MeSO3H adsorbed on hydroxylated monoclinic ZrO2(-111), with 4.5 bridging OH per nm² (coverage 0.75 per nm², intact) was studied in HSE06-D3//r2SCAN+rVV10 (remark: not checked against measurements; at best metastable, as a reacted form is lower in r2SCAN+rVV10; a bond of the surface opens), where its adsorption energy, defined as E(adsorbate/surface) − E(surface) − E(free adsorbate) equals -1.43 eV.